First-principles data

crystal  space group  theory  result
MgGa<sub>2</sub>S<sub>4</sub>  P-42m, no. 111  r²SCAN shifted to the HSE06 gap  energy at which direct absorption first reaches 1 per micrometre 3.35 eV; theoretical onset energy in excess of the band gap E<sub>g</sub> 0.10 eV; energy at which direct absorption first reaches 10 per micrometre 4.54 eV; direct contribution to the absorption coefficient at 589 nm 0.00 per μm; photovoltaic efficiency limit of a 0.5 μm film from direct optical transitions 1.9 %
Rb<sub>2</sub>Pt(OH)<sub>6</sub>  R-3, no. 148  r²SCAN  average partial charge on rubidium by Bader partitioning 0.87 e; average partial charge on platinum by Bader partitioning 1.64 e; average partial charge on oxygen by Bader partitioning -1.14 e; average partial charge on hydrogen by Bader partitioning 0.57 e
Cd<sub>2</sub>Ti<sub>3</sub>O<sub>8</sub>  C2/m, no. 12  r²SCAN  mean atomic volume 12.0 Å3/atom
UO<sub>2</sub>(NO<sub>3</sub>)<sub>2</sub>·6H<sub>2</sub>O  Cmc2<sub>1</sub>, no. 36  r²SCAN + SOC  SOC-induced valence-band spin splitting 18 meV; linear spin-splitting coefficient for holes 0.08 eV Å; conduction-band spin splitting Δ<sub>c</sub> 0.00 meV
Tb<sub>12</sub>Os<sub>5</sub>C<sub>15</sub>  P-62m, no. 189  r²SCAN  Tb-5d N(E<sub>F</sub>) per eV per Tb atom 0.63; Os-5d N(E<sub>F</sub>) per eV per Os atom 0.92; C-2p N(E<sub>F</sub>) per eV per C atom 0.20
Pd<sub>4</sub>Pt<sub>4</sub>Zn  I4/mmm, no. 139  r²SCAN  Im ε<sub>inter</sub> at ħω = 0.5 eV 122; Im ε<sub>inter</sub> at ħω = 0.75 eV 70; Im ε<sub>inter</sub> at ħω = 1 eV 48; Im ε<sub>inter</sub> at ħω = 1.25 eV 35; Im ε<sub>inter</sub> at ħω = 1.5 eV 29; Im ε<sub>inter</sub> at ħω = 2 eV 20
CaCr2F12  P-1  r²SCAN+U+rVV10  pressure coefficient of the band gap dE_g/dP -20.7 meV/GPa; theoretical slope of E<sub>g</sub> versus the natural logarithm of volume 0.38 eV; theoretical volume deformation potential of the minimum direct band gap 0.59 eV; d(log moment)/d(log volume) 0.02; inverse volume compressibility 18.2 GPa
Pd<sub>5</sub>Pt<sub>2</sub>Cu  Immm, no. 71  r²SCAN  reflectance at a wavelength of 450 nm 68 %; reflectance at a wavelength of 550 nm 74 %; reflectance at a wavelength of 633 nm 76 %; reflectance at a wavelength of 650 nm 76 %